Relaxed structures from a DFT study of interstitial Li at the intrinsic stacking fault on (111) in ZnS (F-43m)

They can include metastable forms and reference structures, such as a clean host or a free molecule. Learned potentials proposed many of the starting structures, and made any amorphous part.

A guest at one site (LiS96Zn96, charge +1), relaxed in r2SCAN:
193
Lattice="11.4345 -6.6017 0 0 13.2034 0 0 0 24.9151" pbc="T T T"
Zn 11.431 -6.594 0.006
Zn 5.726 -3.3 0.008
Zn 3.815 0.007 0.006
Zn 1.906 3.316 0.008
Zn 9.521 3.301 0.008
Zn 1.906 9.903 0.006
S 5.72 -3.297 2.334
S 9.53 -3.296 2.327
S 0 0.005 2.333
S 3.812 0.005 2.333
S 7.623 0.004 2.327
S 1.906 3.31 2.334
S 5.716 3.306 2.327
S 9.526 3.304 2.334
S -0.001 6.608 2.327
S 3.812 6.608 2.327
S 7.623 6.606 2.327
S 1.906 9.907 2.333
Zn 7.627 -4.398 3.106
Zn 1.906 -1.095 3.109
Zn 5.718 -1.096 3.107
Zn 9.529 -1.095 3.104
Zn 0 2.207 3.107
Zn 3.812 2.207 3.107
Zn 7.619 2.204 3.106
Zn 1.906 5.511 3.106
Zn 5.717 5.507 3.104
Zn 9.528 5.506 3.107
Zn -0.001 8.807 3.107
Zn 3.812 8.807 3.107
S 7.626 -4.398 5.439
S 1.906 -1.095 5.444
S 5.716 -1.096 5.441
S 9.529 -1.095 5.439
S 0.001 2.205 5.441
S 3.811 2.205 5.441
S 7.62 2.204 5.439
S 1.906 5.51 5.439
S 5.717 5.507 5.439
S 9.53 5.506 5.441
S 0 8.809 5.441
S 3.812 8.809 5.441
Zn 9.531 -5.497 6.212
Zn 3.812 -2.195 6.213
Zn 7.623 -2.197 6.207
Zn 1.906 1.106 6.213
Zn 5.715 1.104 6.212
Zn 9.528 1.107 6.207
Zn 0.001 4.406 6.207
Zn 3.81 4.406 6.207
Zn 7.624 4.405 6.207
Zn 1.906 7.71 6.212
Zn 5.718 7.708 6.207
Zn 0 11.008 6.213
S 7.619 -2.196 8.546
S 9.53 1.11 8.546
S 0.003 4.403 8.546
S 3.809 4.404 8.546
S 7.627 4.405 8.546
S 5.716 7.711 8.546
S 9.53 -5.497 8.551
S 3.81 -2.194 8.555
S 1.906 1.104 8.555
S 5.716 1.105 8.551
S 1.906 7.709 8.551
S 0.002 11.009 8.555
Zn 5.715 -3.294 9.326
Zn 9.527 -3.292 9.31
Zn 0 0.005 9.324
Zn 3.812 0.005 9.324
Zn 7.627 0.005 9.31
Zn 11.432 0.002 9.31
Zn 1.906 3.304 9.326
Zn 5.719 3.31 9.31
Zn 9.531 3.307 9.326
Zn 3.814 6.604 9.31
Zn 7.619 6.606 9.31
Zn 1.906 9.908 9.324
S 11.431 -6.594 11.679
S 5.71 -3.291 11.677
S 9.523 -3.285 11.656
S 3.815 0.008 11.679
S 7.635 0.005 11.656
S 11.429 -0.004 11.656
S 1.906 3.298 11.677
S 5.723 3.317 11.656
S 9.536 3.311 11.677
S 3.818 6.597 11.656
S 7.611 6.607 11.656
S 1.906 9.904 11.679
Zn 9.51 -5.485 12.397
Zn 3.807 -2.192 12.444
Zn 7.62 -2.19 12.439
Zn 11.432 -2.201 12.439
Zn 1.906 1.1 12.444
Zn 5.736 1.117 12.397
Zn 9.535 1.106 12.439
Zn 3.814 4.401 12.439
Zn 7.626 4.412 12.439
Zn 1.906 7.686 12.397
Zn 5.711 7.708 12.439
Zn 0.005 11.011 12.444
S 9.44 -5.445 14.751
S 3.777 -2.175 14.818
S 7.602 -2.178 14.785
S 11.431 -2.221 14.785
S 1.906 1.066 14.817
S 9.554 1.116 14.785
S 5.806 1.157 14.751
S 3.815 4.38 14.785
S 7.644 4.423 14.785
S 1.906 7.605 14.751
S 5.693 7.718 14.785
S 0.034 11.028 14.817
Zn 11.273 -6.503 15.505
Zn 3.973 0.099 15.505
Zn 1.906 9.722 15.505
Zn 5.713 -3.292 15.579
Zn 9.505 -3.258 15.58
Zn 7.667 0.008 15.58
Zn 11.414 -0.033 15.58
Zn 1.906 3.301 15.579
Zn 5.741 3.343 15.58
Zn 9.534 3.309 15.579
Zn 3.832 6.568 15.58
Zn 7.579 6.609 15.58
Li 1.906 -1.095 16.348
S 5.719 -3.297 17.904
S 9.531 -3.299 17.905
S 0.03 -0.012 17.878
S 3.782 -0.012 17.878
S 7.619 0.005 17.905
S 1.906 3.309 17.904
S 5.715 3.303 17.905
S 9.527 3.305 17.904
S 0.002 6.611 17.905
S 3.81 6.611 17.905
S 7.627 6.607 17.905
S 1.906 9.942 17.878
Zn 7.626 -4.397 18.696
Zn 5.72 -1.103 18.687
Zn 9.529 -1.095 18.696
Zn 0.006 2.212 18.687
Zn 3.806 2.212 18.687
Zn 7.62 2.204 18.696
Zn 11.426 2.208 18.687
Zn 1.906 5.511 18.696
Zn 5.717 5.507 18.696
Zn 9.526 5.498 18.687
Zn 3.82 8.81 18.687
Zn 1.906 -1.095 18.882
S 7.621 -4.395 21.019
S 5.714 -1.092 21.011
S 9.529 -1.095 21.019
S -0.001 2.202 21.011
S 3.813 2.202 21.011
S 7.625 2.207 21.019
S 1.906 5.505 21.019
S 5.717 5.507 21.019
S 9.532 5.51 21.012
S 0.004 8.809 21.011
S 3.807 8.809 21.011
S 1.906 -1.095 21.125
Zn 9.526 -5.494 21.807
Zn 3.844 -2.214 21.835
Zn 7.623 -2.194 21.803
Zn 1.906 1.143 21.835
Zn 5.721 1.107 21.807
Zn 9.53 1.105 21.803
Zn -0.001 4.406 21.803
Zn 3.813 4.406 21.803
Zn 7.623 4.408 21.803
Zn 11.402 4.388 21.835
Zn 1.906 7.704 21.807
Zn 5.717 7.707 21.803
S 9.529 -5.496 24.131
S 7.623 -2.195 24.129
S 5.717 1.106 24.131
S 9.529 1.106 24.129
S 0 4.406 24.129
S 3.811 4.406 24.129
S 7.623 4.406 24.129
S 1.906 7.707 24.131
S 5.717 7.708 24.129
S 3.817 -2.199 24.151
S 1.906 1.112 24.151
S 11.429 4.403 24.151
Zn 9.529 -3.294 24.912
Zn 7.624 0.005 24.912
Zn 5.717 3.307 24.912
Zn -0.001 6.607 24.912
Zn 3.813 6.607 24.912
Zn 7.622 6.606 24.912

A guest at one site (LiS96Zn96, charge +1), relaxed in r2SCAN:
193
Lattice="11.4345 -6.6017 0 0 13.2034 0 0 0 24.9151" pbc="T T T"
S 11.433 -6.602 2.323
S 9.525 -3.299 2.322
S 3.811 -0.005 2.329
S 7.623 0 2.323
S 11.43 0.002 2.322
S 1.901 3.303 2.329
S 5.721 3.303 2.329
S 9.532 3.303 2.322
S 3.811 6.603 2.323
S 7.626 6.604 2.322
S 1.906 9.898 2.322
S 5.716 9.898 2.322
Zn 3.811 2.201 3.037
Zn 7.623 -4.401 3.091
Zn 11.424 -4.403 3.08
Zn 5.723 -1.108 3.08
Zn 9.529 -1.101 3.091
Zn 7.632 2.199 3.08
Zn 1.902 5.511 3.08
Zn 5.72 5.511 3.08
Zn 9.528 5.501 3.091
Zn 0 8.802 3.091
Zn 3.811 8.803 3.091
Zn 1.899 12.095 3.08
S 7.623 -4.401 5.434
S 11.414 -4.393 5.427
S 5.72 -1.122 5.427
S 9.527 -1.099 5.435
S 3.811 2.2 5.441
S 7.643 2.209 5.427
S 1.888 5.515 5.427
S 5.734 5.515 5.427
S 9.53 5.502 5.435
S 0 8.802 5.434
S 3.811 8.801 5.435
S 1.902 12.082 5.427
Zn 7.634 -2.209 6.212
Zn 11.426 -2.196 6.211
Zn 1.832 1.058 6.155
Zn 5.79 1.058 6.155
Zn 9.541 1.095 6.212
Zn 7.63 4.406 6.211
Zn 11.423 4.393 6.212
Zn 3.811 4.485 6.155
Zn 1.904 7.716 6.212
Zn 5.719 7.716 6.212
Zn 9.516 7.697 6.212
Zn 3.811 10.994 6.211
Li 3.811 2.201 7.775
S 9.532 -5.493 8.548
S 7.614 -2.202 8.548
S 11.413 -2.188 8.547
S 9.525 1.108 8.548
S 7.644 4.414 8.547
S 1.9 7.695 8.548
S 5.722 7.695 8.548
S 0.008 11.002 8.548
S 3.811 10.978 8.547
S 1.906 1.101 8.552
S 5.716 1.101 8.552
S 3.811 4.4 8.552
Zn 9.516 -3.299 9.351
Zn 3.811 -0.085 9.402
Zn 7.667 -0.026 9.362
Zn 11.426 0.01 9.351
Zn 1.832 3.343 9.402
Zn 5.79 3.343 9.402
Zn 9.541 3.303 9.351
Zn 7.631 6.612 9.351
Zn 11.39 6.576 9.362
Zn 3.811 6.653 9.362
Zn 1.901 9.89 9.351
Zn 5.722 9.891 9.351
S 9.527 -3.3 11.678
S 0 0 11.679
S 3.811 -0.005 11.701
S 7.622 0 11.679
S 11.432 0.001 11.678
S 1.901 3.303 11.701
S 5.721 3.303 11.701
S 9.53 3.302 11.678
S 3.811 6.601 11.679
S 7.624 6.602 11.678
S 1.906 9.901 11.678
S 5.717 9.901 11.678
Zn 9.526 -5.498 12.475
Zn 7.621 -2.204 12.475
Zn 11.42 -2.193 12.484
Zn 1.899 1.096 12.483
Zn 5.723 1.096 12.483
Zn 9.531 1.104 12.475
Zn 3.811 4.409 12.483
Zn 7.636 4.409 12.484
Zn 1.901 7.702 12.475
Zn 5.721 7.702 12.475
Zn 0.001 10.999 12.475
Zn 3.811 10.987 12.484
S 9.529 -5.501 14.801
S 7.622 -2.2 14.801
S 11.432 -2.199 14.807
S 1.905 1.1 14.805
S 5.717 1.1 14.805
S 9.528 1.101 14.801
S 3.811 4.402 14.805
S 7.625 4.402 14.807
S 1.905 7.701 14.801
S 5.717 7.701 14.801
S 0 11.003 14.801
S 3.811 11 14.807
Zn 5.718 -3.303 15.588
Zn 9.526 -3.301 15.588
Zn 3.811 -0.002 15.589
Zn 7.625 -0.001 15.588
Zn 11.433 0.002 15.588
Zn 1.904 3.302 15.589
Zn 5.718 3.302 15.589
Zn 9.531 3.3 15.588
Zn 3.811 6.604 15.588
Zn 7.623 6.604 15.588
Zn 11.432 6.6 15.588
Zn 1.904 9.901 15.588
S 5.717 -3.301 17.914
S 9.528 -3.301 17.914
S -0.001 0 17.914
S 3.811 0 17.914
S 7.623 0 17.914
S 1.905 3.301 17.914
S 5.717 3.301 17.914
S 9.529 3.3 17.914
S 0 6.602 17.914
S 3.811 6.602 17.914
S 7.622 6.602 17.914
S 1.905 9.902 17.914
Zn 7.623 -4.401 18.692
Zn 1.905 -1.101 18.691
Zn 5.717 -1.101 18.691
Zn 9.529 -1.101 18.691
Zn -0.001 2.2 18.691
Zn 3.811 2.2 18.691
Zn 7.623 2.2 18.691
Zn 1.905 5.502 18.691
Zn 5.717 5.502 18.691
Zn 9.528 5.501 18.691
Zn -0.001 8.802 18.692
Zn 3.811 8.803 18.691
S 7.622 -4.401 21.023
S 1.905 -1.1 21.023
S 5.717 -1.1 21.023
S 9.529 -1.101 21.023
S 0 2.2 21.023
S 3.811 2.201 21.024
S 7.622 2.2 21.023
S 1.906 5.501 21.023
S 5.716 5.501 21.023
S 9.528 5.501 21.023
S -0.001 8.802 21.023
S 3.811 8.803 21.023
Zn 9.528 -5.502 21.793
Zn 3.811 -2.2 21.794
Zn 7.623 -2.201 21.793
Zn 1.905 1.1 21.794
Zn 5.717 1.1 21.794
Zn 9.528 1.1 21.793
Zn 0 4.401 21.794
Zn 3.811 4.401 21.794
Zn 7.622 4.401 21.794
Zn 1.905 7.702 21.793
Zn 5.717 7.702 21.793
Zn -0.001 11.003 21.793
S 9.529 -5.501 24.13
S 3.811 -2.201 24.132
S 7.622 -2.2 24.13
S 1.905 1.1 24.133
S 5.716 1.1 24.133
S 9.528 1.101 24.13
S -0.001 4.401 24.132
S 3.811 4.401 24.133
S 7.623 4.401 24.132
S 1.905 7.701 24.13
S 5.717 7.701 24.13
S 0 11.003 24.13
Zn 9.527 -3.3 24.895
Zn 3.811 -0.001 24.895
Zn 7.624 -0.001 24.896
Zn 11.433 0.001 24.895
Zn 1.904 3.302 24.895
Zn 5.718 3.301 24.895
Zn 9.53 3.301 24.895
Zn 3.811 6.603 24.896
Zn 7.624 6.603 24.895
Zn 11.433 6.601 24.896
Zn 1.905 9.901 24.895
Zn 5.717 9.901 24.895

A guest at one site (LiS96Zn96, charge +1), relaxed in r2SCAN:
193
Lattice="11.4345 -6.6017 0 0 13.2034 0 0 0 24.9151" pbc="T T T"
Zn 11.433 -6.602 0.003
Zn 5.716 -3.3 -0.001
Zn 9.529 -3.301 -0.001
Zn 3.811 0 0.002
Zn 7.623 0 0.003
Zn 1.905 3.301 0.002
Zn 5.716 3.301 0.002
Zn 9.527 3.301 -0.001
Zn 0 6.601 -0.001
Zn 3.811 6.602 0.003
Zn 7.621 6.601 -0.001
Zn 1.905 9.904 -0.001
S 5.716 -3.299 2.332
S 9.53 -3.302 2.332
S 3.811 0.001 2.336
S 7.623 -0.001 2.336
S 1.906 3.3 2.336
S 5.716 3.3 2.336
S 9.526 3.3 2.332
S 0.001 6.6 2.332
S 3.811 6.603 2.336
S 7.62 6.6 2.332
S 11.433 6.601 2.336
S 1.905 9.905 2.332
Zn 7.622 -4.401 3.096
Zn 1.905 -1.099 3.107
Zn 5.716 -1.099 3.107
Zn 9.53 -1.102 3.105
Zn 0 2.2 3.107
Zn 3.811 2.201 3.11
Zn 7.621 2.2 3.107
Zn 1.906 5.501 3.107
Zn 5.715 5.501 3.107
Zn 9.526 5.5 3.105
Zn -0.001 8.802 3.096
Zn 3.811 8.805 3.105
S 7.622 -4.401 5.433
S 1.905 -1.099 5.447
S 5.717 -1.099 5.447
S 9.533 -1.103 5.444
S 0 2.199 5.447
S 7.621 2.199 5.447
S 1.906 5.501 5.447
S 5.715 5.501 5.447
S 9.523 5.499 5.444
S -0.001 8.802 5.433
S 3.811 8.808 5.444
S 3.811 2.201 5.451
Zn 3.811 -2.197 6.216
Zn 7.625 -2.204 6.201
Zn 1.905 1.1 6.215
Zn 5.716 1.1 6.215
Zn 9.532 1.1 6.201
Zn 0.003 4.399 6.216
Zn 3.811 4.401 6.216
Zn 7.619 4.399 6.216
Zn 11.431 4.398 6.201
Zn 1.903 7.706 6.201
Zn 5.718 7.706 6.201
Zn 9.524 7.701 6.201
S 7.627 -2.209 8.543
S 9.537 1.1 8.543
S 11.429 4.393 8.543
S 1.9 7.71 8.543
S 5.721 7.71 8.543
S 9.518 7.702 8.543
S 3.811 -2.193 8.563
S 1.903 1.099 8.566
S 5.719 1.099 8.566
S 0.006 4.397 8.563
S 3.811 4.404 8.566
S 7.615 4.397 8.563
Zn 5.719 -3.296 9.322
Zn 9.531 -3.305 9.322
Zn 3.811 0.004 9.332
Zn 7.638 -0.009 9.289
Zn 1.909 3.299 9.332
Zn 5.713 3.299 9.332
Zn 9.525 3.297 9.322
Zn 0.004 6.601 9.322
Zn 3.811 6.62 9.289
Zn 7.617 6.601 9.322
Zn 11.418 6.593 9.289
Zn 1.903 9.907 9.322
S 7.689 -0.039 11.642
S 11.367 6.563 11.642
S 3.811 6.679 11.642
S 5.718 -3.282 11.669
S 9.543 -3.312 11.669
S 3.811 0.03 11.705
S 1.931 3.286 11.705
S 5.691 3.286 11.705
S 9.512 3.29 11.669
S 0.017 6.594 11.669
S 7.605 6.594 11.669
S 1.903 9.922 11.669
Zn 1.784 1.03 12.388
Zn 5.838 1.03 12.388
Zn 3.811 4.541 12.388
Zn 3.811 -2.197 12.462
Zn 7.639 -2.229 12.459
Zn 9.56 1.1 12.459
Zn 0.002 4.399 12.462
Zn 7.619 4.399 12.462
Zn 11.417 4.373 12.459
Zn 1.889 7.73 12.459
Zn 5.732 7.73 12.459
Zn 9.495 7.702 12.459
Li 3.811 2.201 13.669
S 9.531 -5.495 14.793
S 7.615 -2.202 14.793
S 11.418 -2.192 14.798
S 1.917 1.107 14.778
S 5.705 1.107 14.778
S 9.525 1.107 14.793
S 3.811 4.388 14.778
S 7.638 4.41 14.798
S 1.901 7.696 14.793
S 5.721 7.696 14.793
S 0.006 11.002 14.793
S 3.811 10.985 14.798
Zn 9.518 -3.299 15.593
Zn 3.811 -0.059 15.624
Zn 7.652 -0.017 15.592
Zn 11.427 0.008 15.593
Zn 1.854 3.33 15.624
Zn 5.768 3.33 15.624
Zn 9.538 3.303 15.593
Zn 3.811 6.636 15.592
Zn 7.629 6.609 15.593
Zn 11.404 6.585 15.592
Zn 1.902 9.893 15.593
Zn 5.72 9.893 15.593
S 9.525 -3.299 17.915
S 0.005 0.004 17.908
S 3.811 -0.001 17.926
S 7.616 0.004 17.908
S 11.43 0.002 17.915
S 1.904 3.301 17.925
S 5.718 3.301 17.925
S 9.531 3.303 17.915
S 3.811 6.595 17.908
S 7.625 6.603 17.915
S 1.905 9.899 17.915
S 5.716 9.899 17.915
Zn 7.622 -4.401 18.706
Zn 11.424 -4.4 18.706
Zn 5.721 -1.109 18.706
Zn 9.525 -1.099 18.701
Zn 3.811 2.201 18.709
Zn 7.632 2.201 18.706
Zn 1.9 5.509 18.706
Zn 5.722 5.509 18.706
Zn 9.531 5.503 18.701
Zn -0.001 8.802 18.706
Zn 3.811 8.799 18.701
Zn 1.901 12.095 18.706
S 7.622 -4.401 21.029
S 11.433 -4.402 21.028
S 1.904 -1.101 21.028
S 5.717 -1.101 21.028
S 9.526 -1.099 21.025
S 3.811 2.201 21.03
S 7.623 2.2 21.028
S 1.905 5.502 21.028
S 5.716 5.502 21.028
S 9.53 5.502 21.025
S -0.001 8.802 21.029
S 3.811 8.8 21.025
Zn 7.623 -2.201 21.812
Zn 11.432 -2.2 21.809
Zn 1.904 1.1 21.812
Zn 5.718 1.1 21.812
Zn 9.529 1.1 21.812
Zn 3.811 4.402 21.812
Zn 7.624 4.402 21.809
Zn 11.433 4.401 21.812
Zn 1.905 7.703 21.812
Zn 5.716 7.703 21.812
Zn 9.527 7.701 21.812
Zn 3.811 11.001 21.809
S 3.811 -2.2 24.137
S 7.623 -2.2 24.139
S 1.905 1.1 24.14
S 5.717 1.1 24.14
S 9.528 1.099 24.139
S 0 4.401 24.137
S 3.811 4.401 24.14
S 7.621 4.401 24.137
S 11.433 4.401 24.139
S 1.906 7.702 24.139
S 5.716 7.702 24.139
S 9.528 7.701 24.139
